DFT results

Formula, Space group, Case, Functional, Remark, Result
KNbCl6, F-43m, +2.4% biaxial strain in the (001) plane, GLLB-SC, -, calculated band gap 3.67 eV
hexagonal La2O2S, -, "(0001) in-plane biaxial strain of +1.5%, no out-of-plane cell relaxation", MACE-MPA-0 (machine-learned potential), without LO-TO splitting, highest optical phonon frequency at Γ 376 cm⁻¹
Sn2Zn3Te5, C2/m, -, GGA-PBEsol, -, density of electronic states g(E) within roughly 0.2 eV on either side of the Fermi level 0.233 states/eV per atom
In2ClBr, R-3m, -, HSE06@PBE, -, calculated minimum direct energy gap 1.481 eV